DFT results

| Formula | Symmetry | Theory | Remark | Result |
|---|---|---|---|---|
| AcN4SrTc | P21/m | r²SCAN | - | electron occupation of the 6d subshell per actinium atom 1.3; mean energy of the filled actinium 6d states measured from the valence band edge -2.19 eV; electron occupation of the 5f subshell per actinium atom 0.4; mean energy of the filled actinium 5f states measured from the valence band edge -1.60 eV; electron occupation of the 4d subshell per technetium atom 4.6; mean energy of the filled technetium 4d states measured from the valence band edge -3.95 eV |
| lead nickel tungstate | Fm-3m | r²SCAN+U | - | band gap pressure coefficient -6.4 meV/GPa; calculated band gap volume deformation potential 1.02 eV; relative change in magnetic moment per unit volumetric strain, (dM/M)/(dV/V) -0.02; bulk modulus (K) 159 GPa |
| C5H3BrO2 | P21/c | r²SCAN+rVV10 | - | average partial charge on carbon by Bader partitioning 0.40 e; average partial charge on hydrogen by Bader partitioning 0.14 e; average partial charge on oxygen by Bader partitioning -1.19 e; average partial charge on bromine by Bader partitioning -0.02 e |
| C4H4ILiO5 | P21/c | r²SCAN+rVV10 | - | m_dh* 5.6 mₑ; effective density of states for holes at T = 300 K 3.3e+20 cm^-3; energy separation between the two highest valence bands 0.00 eV |
| MnO8P2Sr | P-3 | r²SCAN+U shifted to the HSE06 gap | - | long-wavelength refractive index 1.93; high-frequency dielectric constant ε_∞ 3.74; real part of the complex refractive index at 589 nm 2.02; optical birefringence (λ → ∞) 0.043; birefringence at 589 nm 0.052; Abbe coefficient 14 |
| Mg2Ni21B6 | Fm-3m | r²SCAN | - | volume per atom 10 Å3/atom |
| C10H16CuIN4S2 | C2/c | r²SCAN+rVV10 | - | calculated lowest direct bandgap 3.24 eV; calculated E_gap with SO coupling 3.10 eV |
| As4BaPd6 | P-6m2 | r²SCAN | - | electron occupation of the 5p subshell per barium atom 5.9; mean energy of the filled barium 5p states measured from the Fermi level -13.12 eV; electron occupation of the 4d subshell per palladium atom 9.2; mean energy of the filled palladium 4d states measured from the Fermi level -3.24 eV; electron occupation of the 4s subshell per arsenic atom 1.7; mean energy of the filled arsenic 4s states measured from the Fermi level -11.50 eV |
| CuZn3Zr2 | P63/mmc | r²SCAN | - | interband ε_2 at 0.5 eV 68; interband ε_2 at 0.75 eV 49; interband ε_2 at 1 eV 39; interband ε_2 at 1.25 eV 34; interband ε_2 at 1.5 eV 28; interband ε_2 at 2 eV 16 |
| AgLa4Ru2 | Cc | r²SCAN | - | mean atoms-in-molecules (AIM) basin volume for La 25.4 Å3; mean atoms-in-molecules (AIM) basin volume for Ru 30.1 Å3; mean atoms-in-molecules (AIM) basin volume for Ag 30.9 Å3 |
| Sr2RhPtZn | Imm2 | r²SCAN | - | Sr 4d contribution to N(E_F) in states per eV per Sr atom 0.27; Rh 4d contribution to N(E_F) in states per eV per Rh atom 0.39; Pt 5d contribution to N(E_F) in states per eV per Pt atom 0.14; Zn 3d contribution to N(E_F) in states per eV per Zn atom 0.010 |
| Sn9SrY2 | P4/mmm | r²SCAN | metallic, and in good metals electrons carry most of the heat | K/μ 2.60; longitudinal acoustic velocity 3.50 km/s; v_t 1.76 km/s; Debye velocity 1.98 km/s; Debye temperature 197 K; minimum lattice thermal conductivity 0.44 W m-1 K-1 |
| CdLi2O8W2 | P-1 | r²SCAN | - | principal component of the electric field gradient at the tungsten site 26.7 ×10²¹ V/m²; W quadrupolar asymmetry parameter η_Q 0.52 |
| Co2GaSc2 | Immm | r²SCAN | - | resistivity × MFP, worst axis 39.1 ×10⁻¹⁶ Ω m² |
| Al4Ca2MgPt3 | P-4m2 | r²SCAN | - | magnitude of e²qQ/h at the Mg site 1.47 MHz; Mg NQR frequency ν_NQR (highest line) 0.440 MHz |
| Ga2I4InK | P2/m | r²SCAN+rVV10 | - | mean atoms-in-molecules (AIM) basin volume for K 22.1 Å3; mean atoms-in-molecules (AIM) basin volume for In 32.3 Å3; mean atoms-in-molecules (AIM) basin volume for Ga 25.1 Å3; mean atoms-in-molecules (AIM) basin volume for I 50.2 Å3 |